Relaxed structures from a DFT study of the etch step (*O)3Si(OH) + HF(g) + NH3(g) → (*O)2SiF(OH) + *OH + NH3(g) (HF breaking the Si-O back bond, with NH3 as the proton's relay) on amorphous SiO2 with 1.4 free OH per nm²

They can include metastable forms, forms that only their symmetry keeps from distorting, and reference structures, such as a clean host or a free molecule. Many lattices were held, and may come from another functional. Learned potentials proposed many of the starting structures, and made any amorphous part.

A slab (1 F, 12 H, 1 N, 58 O and 29 Si atoms), relaxed in r2SCAN+rVV10 with the first 34 atoms held:
101
Lattice="12.0481 0 0 -0.1842 12.0409 0 0 0 27.5" pbc="T T F"
H 6.495 8.504 6
H 1.397 2.37 6.221
H 5.891 4.253 6.189
H 11.44 11.547 6.235
O 0.269 11.591 6.618
O 0.771 2.226 6.933
O 8.161 3.645 7.092
H 10.633 4.226 7.212
Si 6.606 3.958 7.436
Si 6.571 8.685 7.449
Si 0.771 0.764 7.654
O 7.192 10.182 7.743
H 2.94 4.14 7.884
Si 9.444 3.98 8.027
O 5.941 2.668 8.148
O 7.549 7.546 8.092
O 5.076 8.57 8.086
O 2.237 0.405 8.21
O 6.488 5.182 8.481
O 9.145 0.083 8.704
O 11.695 0.874 8.784
O 9.067 5.368 8.81
O 3.884 10.753 8.875
O 9.703 2.679 8.951
Si 7.654 6.183 8.968
Si 7.948 10.878 9
Si 3.326 0.06 9.347
Si 10.2 1.178 9.301
Si 4.285 9.267 9.312
O 8.806 9.659 9.647
O 2.968 8.441 9.835
O 6.863 11.426 10.101
O 5.329 9.28 10.562
O 2.308 11.819 10.685
Si 2.977 4.299 9.355
O 3.06 5.892 9.524
Si 5.34 2.511 9.636
O 4.482 1.145 9.657
O 4.332 3.703 10.004
O 1.75 3.652 10.222
O 7.403 6.403 10.555
Si 2.872 7.044 10.613
O 6.579 2.662 10.66
O 10.45 1.064 10.861
O 1.426 6.804 11.309
Si 9.118 9.529 11.276
O 9.166 3.226 11.534
O 4.113 7.12 11.666
O 10.531 10.179 11.734
Si 7.067 11.618 11.681
Si 7.727 2.52 11.766
Si 1.363 3.315 11.771
O 9.033 7.997 11.782
O 8.086 0.94 11.856
Si 10.437 2.276 11.935
O 11.82 3.09 11.867
Si 7.765 6.996 12.02
Si 5.072 8.414 11.955
O 7.962 10.339 12.085
Si 2.046 0.294 12.167
O 2.112 1.937 12.253
O 6.477 7.864 12.525
O 0.331 11.925 12.544
O 1.737 4.617 12.717
O 5.799 11.897 12.665
Si 1.206 6.178 12.792
O 4.332 9.382 13.015
Si 11.357 10.742 13.019
O 8.113 5.883 13.144
O 7.239 2.977 13.211
O 10.208 1.424 13.272
O 2.851 11.645 13.259
O 11.741 6.205 13.368
O 0.281 9.536 13.499
O 1.978 7.284 13.737
Si 3.637 10.438 14.023
F 10.356 3.935 14.077
Si 9.345 0.436 14.24
O 10.302 11.253 14.213
Si 6.288 0.06 14.294
O 7.711 11.644 14.34
Si 1.232 8.589 14.415
H 11.072 3.335 14.57
H 0.277 1.737 14.688
Si 7.605 2.637 14.759
Si 8.298 5.669 14.77
O 2.494 9.572 14.876
O 4.872 11.163 14.886
O 6.319 1.552 15.001
Si 11.374 6.429 14.954
O 8.873 1.69 15.241
N 0.038 2.586 15.19
O 9.77 6.324 15.157
H 0.858 3.177 15.277
O 7.878 4.152 15.316
O 0.104 7.857 15.391
H 7.299 7.522 15.494
O 7.202 6.57 15.567
O 0.063 5.322 15.915
H 11.781 2.341 16.126
H 0.664 5.731 16.544

A slab (1 F, 12 H, 1 N, 58 O and 29 Si atoms), relaxed in r2SCAN+rVV10 with the first 34 atoms held:
101
Lattice="12.0481 0 0 -0.1842 12.0409 0 0 0 27.5" pbc="T T F"
H 6.495 8.504 6
H 1.397 2.37 6.221
H 5.891 4.253 6.189
H 11.44 11.547 6.235
O 0.269 11.591 6.618
O 0.771 2.226 6.933
O 8.161 3.645 7.092
H 10.633 4.226 7.212
Si 6.606 3.958 7.436
Si 6.571 8.685 7.449
Si 0.771 0.764 7.654
O 7.192 10.182 7.743
H 2.94 4.14 7.884
Si 9.444 3.98 8.027
O 5.941 2.668 8.148
O 7.549 7.546 8.092
O 5.076 8.57 8.086
O 2.237 0.405 8.21
O 6.488 5.182 8.481
O 9.145 0.083 8.704
O 11.695 0.874 8.784
O 9.067 5.368 8.81
O 3.884 10.753 8.875
O 9.703 2.679 8.951
Si 7.654 6.183 8.968
Si 7.948 10.878 9
Si 3.326 0.06 9.347
Si 10.2 1.178 9.301
Si 4.285 9.267 9.312
O 8.806 9.659 9.647
O 2.968 8.441 9.835
O 6.863 11.426 10.101
O 5.329 9.28 10.562
O 2.308 11.819 10.685
Si 2.978 4.298 9.356
O 3.059 5.891 9.525
Si 5.341 2.51 9.636
O 4.481 1.145 9.656
O 4.335 3.705 10.004
O 1.754 3.647 10.222
O 7.404 6.402 10.556
Si 2.872 7.044 10.613
O 6.581 2.658 10.659
O 10.45 1.066 10.861
O 1.426 6.806 11.309
Si 9.118 9.528 11.276
O 9.166 3.225 11.534
O 4.114 7.119 11.665
O 10.531 10.18 11.731
Si 7.067 11.616 11.681
Si 7.728 2.519 11.767
Si 1.365 3.314 11.772
O 9.034 7.997 11.783
O 8.086 0.938 11.863
Si 10.44 2.277 11.936
O 11.822 3.09 11.867
Si 7.767 6.994 12.02
Si 5.073 8.413 11.956
O 7.962 10.338 12.085
Si 2.046 0.293 12.167
O 2.114 1.936 12.256
O 6.478 7.863 12.525
O 0.33 11.924 12.542
O 1.74 4.618 12.714
O 5.798 11.896 12.663
Si 1.207 6.178 12.792
O 4.336 9.378 13.019
Si 11.357 10.742 13.016
O 8.116 5.884 13.146
O 7.236 2.979 13.21
O 10.212 1.423 13.272
O 2.853 11.641 13.255
O 11.743 6.201 13.371
O 0.28 9.535 13.498
O 1.978 7.287 13.735
Si 3.638 10.436 14.023
F 10.339 3.935 14.066
Si 9.342 0.433 14.234
O 10.297 11.249 14.209
Si 6.286 0.06 14.293
O 7.707 11.643 14.341
Si 1.232 8.59 14.414
H 11.023 3.318 14.598
H 0.309 1.801 14.731
Si 7.602 2.637 14.757
Si 8.302 5.665 14.77
O 2.493 9.573 14.876
O 4.869 11.165 14.885
O 6.317 1.553 15
Si 11.376 6.43 14.955
O 8.871 1.688 15.236
O 9.774 6.318 15.162
N 11.984 2.574 15.274
O 7.878 4.149 15.318
O 0.104 7.859 15.391
H 0.679 3.217 15.527
H 7.295 7.518 15.487
O 7.206 6.565 15.569
O 0.071 5.332 15.927
H 11.577 2.207 16.128
H 0.702 5.751 16.518

A slab (1 F, 12 H, 1 N, 58 O and 29 Si atoms), relaxed in r2SCAN+rVV10 with the first 34 atoms held:
101
Lattice="12.0481 0 0 -0.1842 12.0409 0 0 0 27.5" pbc="T T F"
H 6.495 8.504 6
H 1.397 2.37 6.221
H 5.891 4.253 6.189
H 11.44 11.547 6.235
O 0.269 11.591 6.618
O 0.771 2.226 6.933
O 8.161 3.645 7.092
H 10.633 4.226 7.212
Si 6.606 3.958 7.436
Si 6.571 8.685 7.449
Si 0.771 0.764 7.654
O 7.192 10.182 7.743
H 2.94 4.14 7.884
Si 9.444 3.98 8.027
O 5.941 2.668 8.148
O 7.549 7.546 8.092
O 5.076 8.57 8.086
O 2.237 0.405 8.21
O 6.488 5.182 8.481
O 9.145 0.083 8.704
O 11.695 0.874 8.784
O 9.067 5.368 8.81
O 3.884 10.753 8.875
O 9.703 2.679 8.951
Si 7.654 6.183 8.968
Si 7.948 10.878 9
Si 3.326 0.06 9.347
Si 10.2 1.178 9.301
Si 4.285 9.267 9.312
O 8.806 9.659 9.647
O 2.968 8.441 9.835
O 6.863 11.426 10.101
O 5.329 9.28 10.562
O 2.308 11.819 10.685
Si 3.071 4.288 9.361
O 3.152 5.882 9.504
O 4.475 1.134 9.64
Si 5.381 2.451 9.632
O 4.431 3.685 10.035
O 1.836 3.653 10.22
O 7.362 6.409 10.543
O 6.7 2.327 10.568
Si 2.881 7.027 10.586
O 10.389 1.072 10.882
O 1.411 6.757 11.22
Si 9.112 9.457 11.252
O 9.116 3.191 11.582
O 10.556 10.092 11.591
O 11.798 3.205 11.749
O 4.099 7.1 11.66
Si 7.039 11.531 11.704
Si 7.702 2.461 11.802
Si 1.368 3.35 11.75
O 9.004 7.941 11.774
Si 10.471 2.322 11.916
Si 7.704 6.973 12.036
Si 5.035 8.41 11.951
Si 1.987 0.301 12.143
O 7.968 10.285 12.072
O 8.167 0.839 12.202
O 2.041 1.945 12.249
O 0.261 11.922 12.419
O 6.443 7.897 12.52
O 5.723 11.848 12.586
O 1.714 4.645 12.708
Si 1.163 6.205 12.731
Si 11.265 10.764 12.89
O 4.221 9.374 12.956
O 6.93 2.995 13.063
O 7.972 5.841 13.127
O 11.7 6.215 13.313
O 2.759 11.644 13.25
O 10.345 1.642 13.358
O 0.159 9.609 13.535
O 1.906 7.367 13.622
Si 9.083 0.52 13.881
O 10.047 11.332 13.854
Si 3.539 10.415 13.985
Si 5.969 12.032 14.254
F 9.555 4.379 14.443
Si 1.16 8.634 14.367
O 7.545 11.59 14.357
Si 7.216 2.663 14.647
Si 8.339 5.511 14.73
H 10.991 2.402 14.752
O 6.024 1.509 14.872
O 8.575 1.76 14.898
Si 11.267 6.553 14.873
O 2.413 9.583 14.86
O 4.765 11.096 14.85
O 9.695 6.657 15.029
O 7.36 4.106 15.3
O 0.118 7.866 15.377
N 11.093 2.738 15.739
O 7.363 6.451 15.687
H 11.433 3.729 15.765
O 11.894 5.335 15.83
H 7.759 7.316 15.821
H 10.132 2.707 16.084
H 11.697 2.123 16.274
H 0.588 5.628 16.368

A slab (1 F, 12 H, 1 N, 58 O and 29 Si atoms), relaxed in r2SCAN+rVV10 with the first 34 atoms held:
101
Lattice="12.0481 0 0 -0.1842 12.0409 0 0 0 27.5" pbc="T T F"
H 6.495 8.504 6
H 1.397 2.37 6.221
H 5.891 4.253 6.189
H 11.44 11.547 6.235
O 0.269 11.591 6.618
O 0.771 2.226 6.933
O 8.161 3.645 7.092
H 10.633 4.226 7.212
Si 6.606 3.958 7.436
Si 6.571 8.685 7.449
Si 0.771 0.764 7.654
O 7.192 10.182 7.743
H 2.94 4.14 7.884
Si 9.444 3.98 8.027
O 5.941 2.668 8.148
O 7.549 7.546 8.092
O 5.076 8.57 8.086
O 2.237 0.405 8.21
O 6.488 5.182 8.481
O 9.145 0.083 8.704
O 11.695 0.874 8.784
O 9.067 5.368 8.81
O 3.884 10.753 8.875
O 9.703 2.679 8.951
Si 7.654 6.183 8.968
Si 7.948 10.878 9
Si 3.326 0.06 9.347
Si 10.2 1.178 9.301
Si 4.285 9.267 9.312
O 8.806 9.659 9.647
O 2.968 8.441 9.835
O 6.863 11.426 10.101
O 5.329 9.28 10.562
O 2.308 11.819 10.685
Si 3.06 4.284 9.361
O 3.141 5.879 9.503
O 4.476 1.133 9.64
Si 5.377 2.455 9.634
O 4.422 3.686 10.032
O 1.827 3.645 10.221
O 7.352 6.416 10.538
O 6.683 2.35 10.591
Si 2.881 7.026 10.582
O 10.388 1.063 10.881
O 1.41 6.763 11.218
Si 9.119 9.461 11.251
O 9.122 3.181 11.581
O 10.566 10.081 11.598
O 4.102 7.096 11.654
Si 7.043 11.533 11.703
Si 7.707 2.461 11.81
O 11.795 3.182 11.759
Si 1.361 3.334 11.752
O 9.005 7.944 11.769
Si 10.469 2.3 11.94
Si 5.035 8.408 11.948
Si 7.703 6.982 12.023
Si 1.991 0.292 12.148
O 7.978 10.29 12.073
O 8.15 0.842 12.197
O 2.046 1.933 12.246
O 0.271 11.896 12.43
O 6.445 7.901 12.519
O 5.727 11.829 12.596
O 1.715 4.637 12.7
Si 1.165 6.193 12.72
Si 11.276 10.741 12.903
O 4.22 9.363 12.961
O 6.966 3.004 13.093
O 7.981 5.846 13.104
O 11.702 6.21 13.307
O 2.767 11.634 13.255
O 10.324 1.606 13.366
O 0.159 9.573 13.548
O 1.916 7.338 13.629
Si 9.123 0.503 13.894
O 10.061 11.291 13.878
Si 3.542 10.405 13.989
F 9.525 4.337 14.301
Si 5.983 12.015 14.256
Si 1.168 8.604 14.374
O 7.565 11.589 14.363
Si 7.238 2.645 14.665
Si 8.354 5.488 14.693
O 6.046 1.494 14.881
O 8.598 1.738 14.945
Si 11.299 6.494 14.882
O 2.418 9.561 14.864
O 4.774 11.082 14.856
O 9.727 6.543 15.103
O 7.424 4.071 15.362
O 0.135 7.814 15.385
O 7.34 6.441 15.607
H 9.816 2.65 15.687
H 7.689 7.333 15.682
O 11.909 5.245 15.808
H 10.987 3.85 16.132
H 0.781 5.348 16.068
N 10.326 3.116 16.482
H 9.608 3.577 17.039
H 10.809 2.427 17.051

A slab (1 F, 12 H, 1 N, 58 O and 29 Si atoms), relaxed in r2SCAN+rVV10 with the first 34 atoms held:
101
Lattice="12.0481 0 0 -0.1842 12.0409 0 0 0 27.5" pbc="T T F"
H 6.495 8.504 6
H 1.397 2.37 6.221
H 5.891 4.253 6.189
H 11.44 11.547 6.235
O 0.269 11.591 6.618
O 0.771 2.226 6.933
O 8.161 3.645 7.092
H 10.633 4.226 7.212
Si 6.606 3.958 7.436
Si 6.571 8.685 7.449
Si 0.771 0.764 7.654
O 7.192 10.182 7.743
H 2.94 4.14 7.884
Si 9.444 3.98 8.027
O 5.941 2.668 8.148
O 7.549 7.546 8.092
O 5.076 8.57 8.086
O 2.237 0.405 8.21
O 6.488 5.182 8.481
O 9.145 0.083 8.704
O 11.695 0.874 8.784
O 9.067 5.368 8.81
O 3.884 10.753 8.875
O 9.703 2.679 8.951
Si 7.654 6.183 8.968
Si 7.948 10.878 9
Si 3.326 0.06 9.347
Si 10.2 1.178 9.301
Si 4.285 9.267 9.312
O 8.806 9.659 9.647
O 2.968 8.441 9.835
O 6.863 11.426 10.101
O 5.329 9.28 10.562
O 2.308 11.819 10.685
Si 2.927 4.266 9.359
O 2.938 5.866 9.495
O 4.484 1.152 9.656
Si 5.342 2.525 9.665
O 4.311 3.715 9.995
O 1.711 3.581 10.227
O 7.359 6.455 10.527
Si 2.86 7.023 10.59
O 6.512 2.669 10.802
O 10.339 1.036 10.881
Si 9.232 9.535 11.225
O 1.443 6.814 11.361
O 4.177 7.019 11.555
O 10.684 10.101 11.631
O 9.07 3.169 11.718
O 9.074 8.013 11.714
Si 7.081 11.538 11.68
Si 1.315 3.254 11.787
O 11.754 3.041 11.922
Si 7.758 7.098 11.949
Si 5.039 8.367 11.908
Si 10.371 2.202 12.007
Si 7.601 2.523 11.999
O 8.156 10.409 12.044
O 7.907 0.923 12.086
Si 2.073 0.252 12.191
O 2.088 1.894 12.265
O 6.48 7.947 12.501
O 5.784 11.476 12.635
O 0.372 11.843 12.556
O 1.73 4.569 12.693
Si 1.255 6.135 12.828
O 4.113 9.216 12.907
O 8.143 5.983 13.031
Si 11.416 10.642 12.985
O 2.9 11.591 13.266
O 10.177 1.383 13.369
O 7.159 2.962 13.494
O 11.82 6.141 13.491
O 0.309 9.411 13.478
O 2.048 7.217 13.776
Si 3.602 10.299 13.986
O 10.292 11.117 14.113
Si 9.297 0.258 14.213
Si 6.107 11.65 14.253
Si 1.299 8.537 14.426
O 7.724 11.334 14.353
F 9.369 4.367 14.579
Si 8.65 5.791 14.55
O 6.101 1.086 14.875
O 2.485 9.536 14.919
O 4.903 10.743 14.878
Si 7.284 2.214 14.965
Si 11.395 6.582 15.019
O 9.808 6.866 14.95
O 8.702 1.41 15.262
O 0.263 7.858 15.498
O 7.472 5.871 15.628
H 7.041 5.013 15.824
O 11.623 5.386 16.106
O 7.049 3.265 16.151
H 0.432 5.362 16.539
H 7.888 3.385 16.752
H 9.888 4.241 17.1
H 9.747 2.627 17.239
N 9.301 3.505 17.487
H 9.314 3.591 18.496

A slab (1 F, 12 H, 1 N, 58 O and 29 Si atoms), relaxed in r2SCAN+rVV10 with the first 34 atoms held:
101
Lattice="12.0481 0 0 -0.1842 12.0409 0 0 0 27.5" pbc="T T F"
H 6.495 8.504 6
H 1.397 2.37 6.221
H 5.891 4.253 6.189
H 11.44 11.547 6.235
O 0.269 11.591 6.618
O 0.771 2.226 6.933
O 8.161 3.645 7.092
H 10.633 4.226 7.212
Si 6.606 3.958 7.436
Si 6.571 8.685 7.449
Si 0.771 0.764 7.654
O 7.192 10.182 7.743
H 2.94 4.14 7.884
Si 9.444 3.98 8.027
O 5.941 2.668 8.148
O 7.549 7.546 8.092
O 5.076 8.57 8.086
O 2.237 0.405 8.21
O 6.488 5.182 8.481
O 9.145 0.083 8.704
O 11.695 0.874 8.784
O 9.067 5.368 8.81
O 3.884 10.753 8.875
O 9.703 2.679 8.951
Si 7.654 6.183 8.968
Si 7.948 10.878 9
Si 3.326 0.06 9.347
Si 10.2 1.178 9.301
Si 4.285 9.267 9.312
O 8.806 9.659 9.647
O 2.968 8.441 9.835
O 6.863 11.426 10.101
O 5.329 9.28 10.562
O 2.308 11.819 10.685
Si 2.973 4.292 9.351
O 3.07 5.883 9.518
Si 5.34 2.509 9.635
O 4.483 1.146 9.652
O 4.329 3.701 10.016
O 1.738 3.634 10.194
O 7.397 6.393 10.555
Si 2.853 7.043 10.595
O 6.58 2.668 10.662
O 10.474 1.079 10.869
O 1.393 6.789 11.252
Si 9.111 9.525 11.281
O 9.172 3.25 11.534
O 4.095 7.113 11.654
O 10.524 10.172 11.733
Si 7.074 11.622 11.682
O 8.124 0.939 11.826
Si 7.743 2.512 11.751
Si 1.364 3.319 11.755
O 9.023 7.991 11.78
Si 10.455 2.299 11.921
O 11.809 3.163 11.885
Si 7.748 7.003 12.019
Si 5.051 8.42 11.961
O 7.952 10.335 12.087
Si 2.035 0.291 12.167
O 2.102 1.939 12.229
H 4.529 5.123 12.535
O 6.457 7.863 12.504
O 0.316 11.918 12.499
O 5.8 11.943 12.643
O 1.795 4.631 12.66
Si 1.195 6.174 12.747
O 4.304 9.405 12.984
Si 11.343 10.758 13.016
O 8.062 5.873 13.139
O 7.231 2.953 13.197
O 10.202 1.602 13.336
O 11.737 6.105 13.334
O 2.831 11.647 13.263
H 5.574 4.202 13.397
N 4.731 4.767 13.465
O 0.229 9.554 13.561
H 3.961 4.161 13.732
O 1.945 7.312 13.652
Si 3.616 10.432 14.027
Si 9.345 0.521 14.244
O 10.274 11.337 14.155
Si 6.268 0.082 14.281
H 4.809 5.909 14.296
O 7.706 11.73 14.305
Si 1.211 8.572 14.415
Si 7.561 2.645 14.774
Si 8.264 5.724 14.778
Si 11.423 6.329 14.946
F 4.873 6.791 14.862
O 2.474 9.558 14.864
O 4.861 11.176 14.859
O 6.267 1.582 14.996
O 9.827 6.088 15.113
O 8.842 1.742 15.272
O 7.831 4.177 15.271
H 6.42 6.845 15.387
O 0.106 7.765 15.355
O 7.386 6.788 15.576
O 0.161 5.229 15.843
H 11.762 4.396 16.011

A slab (1 F, 12 H, 1 N, 58 O and 29 Si atoms), relaxed in r2SCAN+rVV10 with the first 34 atoms held:
101
Lattice="12.0481 0 0 -0.1842 12.0409 0 0 0 27.5" pbc="T T F"
H 6.495 8.504 6
H 1.397 2.37 6.221
H 5.891 4.253 6.189
H 11.44 11.547 6.235
O 0.269 11.591 6.618
O 0.771 2.226 6.933
O 8.161 3.645 7.092
H 10.633 4.226 7.212
Si 6.606 3.958 7.436
Si 6.571 8.685 7.449
Si 0.771 0.764 7.654
O 7.192 10.182 7.743
H 2.94 4.14 7.884
Si 9.444 3.98 8.027
O 5.941 2.668 8.148
O 7.549 7.546 8.092
O 5.076 8.57 8.086
O 2.237 0.405 8.21
O 6.488 5.182 8.481
O 9.145 0.083 8.704
O 11.695 0.874 8.784
O 9.067 5.368 8.81
O 3.884 10.753 8.875
O 9.703 2.679 8.951
Si 7.654 6.183 8.968
Si 7.948 10.878 9
Si 3.326 0.06 9.347
Si 10.2 1.178 9.301
Si 4.285 9.267 9.312
O 8.806 9.659 9.647
O 2.968 8.441 9.835
O 6.863 11.426 10.101
O 5.329 9.28 10.562
O 2.308 11.819 10.685
Si 2.98 4.292 9.354
O 3.071 5.885 9.522
Si 5.343 2.505 9.635
O 4.485 1.141 9.652
O 4.332 3.695 10.011
O 1.742 3.641 10.203
O 6.591 2.646 10.65
O 7.402 6.398 10.556
Si 2.865 7.041 10.601
O 10.467 1.076 10.869
O 1.399 6.801 11.261
Si 9.109 9.523 11.277
O 9.166 3.245 11.547
O 4.091 7.119 11.673
O 10.525 10.169 11.72
Si 7.072 11.621 11.683
Si 7.731 2.514 11.764
Si 1.363 3.319 11.759
O 9.022 7.992 11.782
O 8.12 0.936 11.852
Si 10.451 2.295 11.924
O 11.806 3.16 11.883
Si 7.748 7.001 12.023
Si 5.056 8.417 11.953
O 7.953 10.334 12.085
Si 2.03 0.291 12.163
O 2.095 1.937 12.236
O 6.455 7.861 12.513
O 0.313 11.915 12.496
O 5.793 11.923 12.644
O 1.778 4.631 12.676
Si 1.187 6.171 12.74
O 4.309 9.382 13.006
Si 11.335 10.759 13.004
O 7.208 2.957 13.2
O 8.085 5.893 13.154
O 10.217 1.589 13.339
O 11.728 6.13 13.329
O 2.823 11.636 13.258
O 0.227 9.55 13.544
O 1.945 7.296 13.677
Si 3.615 10.432 14.021
O 10.265 11.323 14.145
Si 9.335 0.512 14.232
Si 6.266 0.071 14.282
O 7.699 11.708 14.307
Si 1.198 8.581 14.408
Si 7.542 2.637 14.765
Si 8.246 5.699 14.786
H 3.512 4.414 14.901
H 3.362 6.039 14.872
Si 11.399 6.351 14.934
O 2.474 9.546 14.863
O 4.853 11.168 14.863
O 6.258 1.565 14.998
O 9.81 6.116 15.118
O 8.828 1.729 15.256
O 7.866 4.152 15.279
O 0.1 7.774 15.358
N 3.43 5.236 15.493
O 7.288 6.704 15.571
O 0.145 5.238 15.83
H 11.704 4.436 16.034
H 2.533 5.168 15.971
H 6.579 6.311 16.135
H 4.557 5.388 16.347
F 5.415 5.517 16.925

A slab (1 F, 12 H, 1 N, 58 O and 29 Si atoms), relaxed in r2SCAN+rVV10 with the first 34 atoms held:
101
Lattice="12.0481 0 0 -0.1842 12.0409 0 0 0 27.5" pbc="T T F"
H 6.495 8.504 6
H 1.397 2.37 6.221
H 5.891 4.253 6.189
H 11.44 11.547 6.235
O 0.269 11.591 6.618
O 0.771 2.226 6.933
O 8.161 3.645 7.092
H 10.633 4.226 7.212
Si 6.606 3.958 7.436
Si 6.571 8.685 7.449
Si 0.771 0.764 7.654
O 7.192 10.182 7.743
H 2.94 4.14 7.884
Si 9.444 3.98 8.027
O 5.941 2.668 8.148
O 7.549 7.546 8.092
O 5.076 8.57 8.086
O 2.237 0.405 8.21
O 6.488 5.182 8.481
O 9.145 0.083 8.704
O 11.695 0.874 8.784
O 9.067 5.368 8.81
O 3.884 10.753 8.875
O 9.703 2.679 8.951
Si 7.654 6.183 8.968
Si 7.948 10.878 9
Si 3.326 0.06 9.347
Si 10.2 1.178 9.301
Si 4.285 9.267 9.312
O 8.806 9.659 9.647
O 2.968 8.441 9.835
O 6.863 11.426 10.101
O 5.329 9.28 10.562
O 2.308 11.819 10.685
Si 2.98 4.291 9.354
O 3.069 5.885 9.52
Si 5.343 2.505 9.636
O 4.484 1.141 9.652
O 4.334 3.696 10.009
O 1.744 3.642 10.207
O 6.594 2.643 10.649
O 7.403 6.398 10.556
Si 2.867 7.04 10.601
O 10.466 1.076 10.87
O 1.404 6.803 11.267
Si 9.108 9.522 11.276
O 9.168 3.244 11.548
O 4.095 7.118 11.669
O 10.526 10.17 11.716
Si 7.072 11.62 11.683
Si 7.732 2.513 11.766
Si 1.368 3.32 11.764
O 9.025 7.992 11.782
O 8.12 0.934 11.857
Si 10.453 2.295 11.925
O 11.809 3.158 11.886
Si 7.749 7.002 12.023
Si 5.058 8.414 11.952
O 7.953 10.333 12.084
Si 2.03 0.294 12.161
O 2.097 1.935 12.234
O 6.458 7.864 12.514
O 0.311 11.92 12.493
O 5.791 11.92 12.643
O 1.777 4.63 12.681
Si 1.197 6.168 12.746
O 4.311 9.378 13.009
Si 11.333 10.765 12.998
O 7.21 2.957 13.2
O 8.088 5.897 13.157
O 10.218 1.589 13.339
O 11.735 6.133 13.338
O 2.818 11.63 13.257
O 0.23 9.557 13.537
O 1.948 7.3 13.682
Si 3.618 10.434 14.017
O 10.263 11.322 14.141
Si 9.331 0.511 14.228
Si 6.265 0.073 14.28
O 7.697 11.704 14.307
Si 1.197 8.588 14.399
Si 7.541 2.637 14.765
Si 8.252 5.696 14.786
Si 11.401 6.363 14.937
O 2.478 9.543 14.869
O 4.852 11.168 14.863
O 6.261 1.562 15
O 9.812 6.13 15.12
O 8.826 1.724 15.255
O 7.886 4.148 15.277
H 3.158 6.671 15.434
O 0.102 7.789 15.363
O 7.288 6.684 15.594
O 0.149 5.267 15.855
H 11.753 4.425 15.988
H 6.559 6.247 16.093
H 2.342 5.693 16.449
N 3.154 6.304 16.382
H 4.421 5.722 16.645
F 5.386 5.356 16.802
H 2.992 7.086 17.008

A slab (1 F, 12 H, 1 N, 58 O and 29 Si atoms), relaxed in r2SCAN+rVV10 with the first 34 atoms held:
101
Lattice="12.0481 0 0 -0.1842 12.0409 0 0 0 27.5" pbc="T T F"
H 6.495 8.504 6
H 1.397 2.37 6.221
H 5.891 4.253 6.189
H 11.44 11.547 6.235
O 0.269 11.591 6.618
O 0.771 2.226 6.933
O 8.161 3.645 7.092
H 10.633 4.226 7.212
Si 6.606 3.958 7.436
Si 6.571 8.685 7.449
Si 0.771 0.764 7.654
O 7.192 10.182 7.743
H 2.94 4.14 7.884
Si 9.444 3.98 8.027
O 5.941 2.668 8.148
O 7.549 7.546 8.092
O 5.076 8.57 8.086
O 2.237 0.405 8.21
O 6.488 5.182 8.481
O 9.145 0.083 8.704
O 11.695 0.874 8.784
O 9.067 5.368 8.81
O 3.884 10.753 8.875
O 9.703 2.679 8.951
Si 7.654 6.183 8.968
Si 7.948 10.878 9
Si 3.326 0.06 9.347
Si 10.2 1.178 9.301
Si 4.285 9.267 9.312
O 8.806 9.659 9.647
O 2.968 8.441 9.835
O 6.863 11.426 10.101
O 5.329 9.28 10.562
O 2.308 11.819 10.685
Si 2.977 4.291 9.355
O 3.062 5.884 9.522
Si 5.341 2.506 9.634
O 4.485 1.142 9.654
O 4.334 3.698 10.008
O 1.744 3.638 10.208
O 6.596 2.648 10.643
O 7.401 6.399 10.557
Si 2.867 7.041 10.603
O 10.471 1.079 10.87
O 1.412 6.803 11.285
Si 9.112 9.522 11.277
O 9.173 3.247 11.544
O 4.099 7.119 11.667
O 10.53 10.164 11.725
Si 7.076 11.62 11.681
O 8.122 0.935 11.846
Si 7.738 2.513 11.753
Si 1.375 3.317 11.769
O 9.023 7.991 11.784
Si 10.459 2.298 11.926
O 11.816 3.158 11.895
Si 7.739 7.011 12.021
Si 5.053 8.419 11.954
O 7.96 10.337 12.086
Si 2.034 0.29 12.164
O 2.101 1.931 12.235
O 6.458 7.879 12.513
O 0.317 11.91 12.501
O 5.797 11.918 12.644
O 1.803 4.622 12.682
Si 1.225 6.16 12.764
O 4.306 9.385 13.006
Si 11.342 10.754 13.008
O 7.214 2.954 13.189
O 8.054 5.906 13.164
O 10.206 1.592 13.34
O 2.828 11.637 13.26
O 11.766 6.096 13.362
O 0.231 9.544 13.551
O 1.961 7.29 13.705
Si 3.617 10.433 14.024
O 10.27 11.323 14.149
Si 9.34 0.512 14.235
Si 6.267 0.069 14.278
O 7.704 11.713 14.312
Si 1.213 8.578 14.412
Si 7.539 2.634 14.748
Si 8.26 5.695 14.778
O 2.476 9.556 14.874
O 4.857 11.168 14.867
O 6.262 1.563 14.994
Si 11.416 6.343 14.95
O 9.832 6.074 15.11
O 8.828 1.732 15.27
O 7.868 4.145 15.272
O 0.108 7.778 15.373
O 7.302 6.704 15.576
O 0.038 5.202 15.918
H 0.932 5.377 16.223
H 7.41 6.58 16.542
H 9.481 3.283 17.088
H 10.663 4.402 17.211
N 9.837 4.029 17.68
H 8.837 5.071 17.86
F 8.135 5.821 17.97
H 10.134 3.616 18.557
